Calculated properties

## CoCl2(10-14) + 1 CoCl2 unit, reaction Co(hfac)* + Cl* → CoCl(hfac)(g) at the added Co atom (originally bonded to 4 Cl), in-plane supercell area: 1.49 nm2
ωB97M-V//r2SCAN+rVV10 results
remark: not checked against measurements
ΔE_des of the etch product: 1.77 eV

## one excess Nb atom in hydrogenated a-SiN at 20 at.% H, net charge +1, Fermi energy at midgap, cell average over ground-state sites
DD-PBE0 on r2SCAN geometries results
remark: not checked against measurements; the glass is a bond-switching model
formation energy with μ_Nb set to the energy of an isolated Nb atom: -4.94 eV

## the gas-phase oxidative addition PtCl2(CO)2 + GeH4 → PtH(GeH3)Cl2(CO)2
transition-state theory with Eckart tunneling on CCSD(T)//ωB97X-D3(BJ) results
remark: the same calculation in ωB97M-V missed its lab check on rates; may be far slower at low pressure; its basis overbinds saddles with such heavy atoms, so the barrier is probably too low
log10 k at 100 °C (high-pressure limit, k in cm³ molecule⁻¹ s⁻¹): -24.2
log10 k at 200 °C (high-pressure limit, k in cm³ molecule⁻¹ s⁻¹): -21.8
log10 k at 300 °C (high-pressure limit, k in cm³ molecule⁻¹ s⁻¹): -20.2
log10 k at 400 °C (high-pressure limit, k in cm³ molecule⁻¹ s⁻¹): -19.1

## hexagonal Ti2AlC in P6_3/mmc, In diffusion by exchange with a vacancy, on the Al sublattice, in a pair with one Al vacancy
r2SCAN results
local magnetic moment on In in the transition state: 0 μB
relaxation volume ΔV_rel at the transition state: 6.5 Å³
nearest indium-titanium distance at the transition state: 2.89 Å
nearest indium-aluminum distance at the transition state: 3.06 Å

## amorphous In-Ga oxide (In:Ga = 2:1), O atom (bonded to 2 In and 1 Ga; 3.82 Å from the defect) at an O vacancy holding two H (charge +2; as one H on metal and a hydroxyl; the missing O was bonded to 2 In and 2 Ga; nearest metals Ga at 1.8 Å, Ga at 1.9 Å, In at 2.7 Å, In at 3.2 Å and Ga at 3.5 Å)
r2SCAN results
remark: not checked against measurements; a learned potential made the glass; includes a lasting rearrangement of the glass; without the cell's charged background, about 0.2 eV higher per unit of positive charge; with the core hole its sign may differ
O 1s XPS binding energy shift (initial-state approximation) referenced to the mean of all O sites in the defect-free film: -0.48 eV
initial-state contribution to the O 1s binding energy shift, referenced to the same atom with no defect present: 0.06 eV

## O vacancy filled by one H in amorphous In-Si-Zn oxide, In:Si:Zn atomic ratio 3:1:2, in charge state 0, with hydrogen bound to three indium atoms (1.99, 2.00, 2.08 Å) and 2.58 Å from the nearest oxygen
r2SCAN results
remark: a learned potential made the glass
Bader charge of the hydrogen atom: -0.48 e

## bare anatase TiO2(101), Si atom (in H2ISi; bonded to 2 H and I, and to O of the surface) of reacted SiH2I2 (split into H2ISi (on O and Ti) and I (on Ti)), coverage 0.86 per nm²
r2SCAN ΔSCF on r2SCAN+rVV10 geometries results
remark: not checked against measurements; other products may be lower
Si 2p3/2 binding energy shift with respect to Si bound to 2 H and 2 I atoms in gaseous SiH2I2: -0.98 eV
Si 2p3/2 initial-state CLS (vs. Si bonded to 2 H and 2 I in gas-phase SiH2I2): 0.03 eV
Si 2p3/2 final-state shift with respect to Si bonded to 2 H and 2 I in the free SiH2I2 molecule: -1.01 eV

## reaction Rh(acac)(cod)* → Rh(cyclo[CH2CH2CHCHCH2CHCHCH])(acac)* + H* on Rh(111) precovered with 23.5 B per nm², 1.57 nm² cell, acac: acetylacetonate, cod: 1,5-cyclooctadiene
harmonic transition-state theory on RPBE//rev-vdW-DF2 results
remark: the layer has a lower arrangement that the search missed; the surface itself rearranges; the search may have missed a lower arrangement of the layer; may be too fast, as any rise to the separated fragments isn't counted
log10 γ at 300 °C, γ = reaction probability per gas-surface collision: -22.1

## hydroxylated α-Al2O3(0001) with 15.3 bridging OH per nm², reaction O-H* + SiHMe3 → O-SiMe3* + H2 (first ligand exchange), computational cell spanning 1.37 nm^2
transition-state theory on HSE06-D3(BJ)//r2SCAN+rVV10 results
remark: r2SCAN+rVV10 missed its lab check on barriers
log10 surface reaction rate constant (s⁻¹, from the adsorbed state, 100 °C): -8.6
log10 surface reaction rate constant (s⁻¹, from the adsorbed state, 200 °C): -4.0
log10 surface reaction rate constant (s⁻¹, from the adsorbed state, 300 °C): -1.1
log10 surface reaction rate constant (s⁻¹, from the adsorbed state, 400 °C): 1.0

## Sc,P-codoped polar orthorhombic HfO2 (Pca2₁) with 3.12% Sc and 3.12% P on the cation sites, zero stress, one Hf30ScPO64 SQS supercell, coherent switching, oxygen moving across the cation planes, Pbcm pathway
PBEsol results
remark: the same calculation in r2SCAN+rVV10 missed its lab check; real films switch at far lower fields
forward intrinsic coercive field (maximum-slope estimate from the switching path): 31.7 MV/cm
intrinsic coercive field from the maximum slope of the switching path, backward: 34.5 MV/cm

## In2O3 in the amorphous state, O atom (neighbours In at 2.05 Å (which has 4 O), In at 2.14 Å (4 O), In at 2.24 Å (6 O), In at 2.51 Å (6 O); 1.92 Å from the defect) at an O vacancy with one H 3.8 Å away (charge -1; as H on metal; the missing O was bonded to 3 In; the metals nearest to the vacant site are In at 1.8 Å, In at 1.9 Å, In at 2.2 Å, In at 3.5 Å and In at 3.5 Å)
r2SCAN results
remark: such values missed their lab check; a learned potential made the glass; it may ionize in a larger cell; metals trap two of the electrons, and in HSE06 such forms are almost never as stable as charge +1
C_Q (e²qQ/h) of ¹⁷O: 3.90 MHz
quadrupole asymmetry parameter η: 0.33

## a 3-atom Pt cluster on bare Si(100), with buckled dimers (p(2×2)), lowest form found, including any reaction with the surface
PBEsol results
remark: the same calculation in r2SCAN+rVV10 missed its lab check; an atom lies within the surface; it reacts with the surface, and a lower structure may well be missing
cluster binding energy per atom vs. separated adatoms on the surface (positive = bound): 0.24 eV